WS2, 2D form by PBE+D3(BJ) → CBM depth below vacuum 3.76 eV
trigonal Zn4TeSSe2 in No. 156, 3/3 SL by PET-MAD-S 1.6 (machine-learned potential) → mean atomic volume 23.3 A^3/atom
orthorhombic Ti2V2Si3Pd in No. 47 by optB86b-vdW (remark: doubtful: it includes the strain energy of another functional's geometry) → enthalpy of formation -0.47 eV atom⁻¹
MoWSSe3 in P3m1, 1 + 1 superlattice by GFN1-xTB (tight binding) → direction-averaged hole mass mh (harmonic mean) 0.704 m0
MoS2, 2D form, bilayer, parallel stacking, S above a hollow site by MS2 (remark: doubtful) → CBM depth below vacuum 4.26 eV
cubic perovskite TiBaO3 by r2SCAN meta-GGA → me* 0.64 m0 [experiment: TiBaO3 (P4mm): electron mass 6.5 m_e]
rhombohedral Nb2LiNaO6 in No. 146, 1/1 SL by PET-OMat-S (machine-learned potential) → mean atomic volume 12.0 A^3/atom
orthorhombic MnFeB2 in No. 31 by RPBE → density of states N(E) averaged over approximately EF ± 0.4 eV 0.563 states/eV per atom, spin polarization around the Fermi energy -41.40 %, maximum atom-resolved spin moment 1.773 μB
tetragonal ZnMgSr2F8 in No. 123, 2/2 SL by SevenNet-l3i5 (machine-learned potential) → mean atomic volume 13.7 A^3/atom
trigonal In6AsPSb4 in No. 156, 2/2 SL by WC → enthalpy of formation -0.08 eV atom⁻¹
trigonal Au3RbPI in No. 156 by DFT (PBEsol) (remark: doubtful) → I–neighbour distance averaged over the 3 closest atoms 2.812 angstrom
Sn4SSe3 in Pm by DFT-LDA → mean atomic volume 25.0 A^3/atom
Cu2OS in P-4m2 by MACE-MPA-0 (machine-learned potential) → incompressibility 97 GPa
SrPdPt in P-4m2, 2 + 2 superlattice by DFT (PBE) → density of states N(E) averaged over approximately EF ± 0.4 eV 0.537 states/eV per atom
C15 Zn2Hf by PET-MAD-S 1.6 (machine-learned potential) → enthalpy of formation -0.27 eV atom⁻¹
trigonal CuNiPt in No. 156 by DFT (PBE) → maximum atom-resolved spin moment 0.568 μB
LaBiTe2F2 in P3m1, 2 + 2 superlattice by DFT (PBEsol) → enthalpy of formation -1.79 eV atom⁻¹
rhombohedral TaCuO3 in No. 167 by DFT (PBEsol) → enthalpy of formation -2.06 eV atom⁻¹
BiSbSe3, sheet, two layers, parallel, Se over a deeper Se by PBEsol+D3 (remark: doubtful) → valence band maximum below the vacuum level 5.49 eV
hexagonal CoCuMn2Ge2 in No. 187 by DFT (PBE) → magnetization M 1.01 μ_B/atom
AgCuNiIn in P4/mmm, 1 + 1 superlattice by DFT (PBE) → enthalpy of formation 0.04 eV atom⁻¹
orthorhombic BiLiCs2 in No. 63 by PET-MAD-S 1.6 (machine-learned potential) → Debye temperature derived from elastic moduli 108.8 K
Pd2GeSi in Pmc21 by PET-MAD-S 1.6 (machine-learned potential) → Hill-averaged shear modulus GH 56.91 GPa, Young's modulus (Voigt–Reuss–Hill average) 149.4 GPa, largest normal-mode wavenumber at the simulation cell's Brillouin-zone center 334.0 cm-1
orthorhombic HfGeSi in No. 22 by PET-OMat-S (machine-learned potential) → incompressibility 124 GPa